DFT results

Al$_{2}$O$_{3}$/GaSb(001) stack (Ga-terminated substrate), O atom (bonded to 3 Al at 1.71 to 1.86 Å; 6.0 Å into the amorphous Al2O3 from the interface) in a stack by HSE06 ΔSCF (remark: atoms' shifts narrowly missed their lab check; one small model of the interface) -> core-level O 1s binding-energy shift (relative to the mean line inside the amorphous Al2O3) -0.29 eV
Ru at the Σ7(321)[$\bar{1}$11] symmetric tilt GB in fcc Ir, Ir-site substitution, solute areal density 1.21 nm⁻² by r²SCAN + Landauer transport (remark: this method missed its lab check on pure metals' clean boundaries; the solute hardly binds there; the solute's site lies off the boundary plane; may not be converged) -> specific resistance added to the clean boundary's 0.024 fΩ m², specific resistance 0.779 fΩ m², mean electron reflection probability 60.9 %, Landauer conductance per area 0.7824 ×10¹⁵ S/m²
gas-phase ligand-exchange reaction InCl$_{3}$ + GeH$_{4}$ → InHCl$_{2}$ + GeH$_{3}$Cl by PW6B95-D3(BJ)//ωB97X-D3(BJ) (remark: not checked against measurements) -> activation enthalpy at 298 K (from separated reactants, singlet path) 78.0 kJ/mol
bare 4H-polytype SiC(11$\bar{2}$0), C atom (bonded to 3 H and N; one of 8 alike) of intact adsorbed Hf(NMe2)4, θ = 0.93 nm⁻² by HSE06 ΔSCF on r²SCAN+rVV10 geometries (remark: its lab check passed, but had no case like this; partly dissociated, with a bond stretched by over 18%) -> core-level C 1s binding energy (from the vacuum level of the adsorbate-free surface, calibrated to one measured line) 291.56 eV, core-level C 1s binding-energy shift (relative to the substrate's own line) 3.66 eV
AlN(10$\bar{1}$0) passivated with one NH$_{2}$ group on every outermost Al and one H atom on every outermost N, band of the rock of NH2 bonded to Al and Mo (one mode per cell) at the reacting site after the step N-H* + MoO2Cl2 → N-MoO2Cl* + HCl, simulation cell of 0.9 nm² by r²SCAN+rVV10 (remark: not checked against measurements; the product may have lower forms; less sure, as it couples to atoms that were held) -> infrared intensity (per cell, field normal to the surface) 0.2 km/mol
α-cristobalite SiO2(101) with 4.9 single silanols per nm², band of the bend of OH bonded to Si and Zn (one mode per cell) at the reacting site before the step Zn-O-H* + Hf(NMe2)4 → Zn-O-Hf(NMe2)3* + HNMe2 (earlier: ZnMe2 binds at O-H and loses Me as CH4, then H2O replaces the grafted group's Me with OH, releasing CH4), 1.6 nm² cell by GGA-PBEsol (remark: not checked against measurements; rough, from few k-points) -> infrared intensity (per cell, summed over both in-plane directions) 91 km/mol
wet-etch reaction in which aqueous OH⁻ breaks the Si-Si bond of silicon modeled as a Si(SiH$_{3}$)(OH)$_{2}$-SiH$_{3}$ cluster, no further explicit waters, etchant at 1 mol/L, associative path by PBE0-D3(BJ)/SMD//B3LYP-D4 (remark: this method missed its lab check; with so few waters the separated reactants lie too high, so the etchant seems too reactive) -> Gibbs energy of the reactant complex relative to the separated reactants (25 °C) -60.5 kJ/mol, Gibbs energy of the first transition state relative to the separated reactants (Si-O forms, 25 °C) -1.9 kJ/mol, Gibbs energy of the first intermediate relative to the separated reactants (adduct, 25 °C) -42.8 kJ/mol, Gibbs energy of the second transition state relative to the separated reactants (Si-Si breaks, 25 °C) -42.1 kJ/mol, Gibbs energy of the second intermediate relative to the separated reactants (with the bond broken and a new group on the center, 25 °C) -73.1 kJ/mol, Gibbs energy of the third transition state relative to the separated reactants (H transfer, 25 °C) -70.2 kJ/mol
reaction TiCl4* → TiCl3* + Cl* on Al-terminated γ-TiAl(110) precovered with 6.6 C2H5 per nm², A = 1.37 nm² by RPBE//rev-vdW-DF2 (remark: the saddle has no imaginary mode on a rigid slab; the surface itself rearranges; the layer rearranges into a higher form than its reference, and a lower one may exist; may include a further rebuilding of the surface) -> energy of the transition state relative to the gas-phase reactant 2.64 eV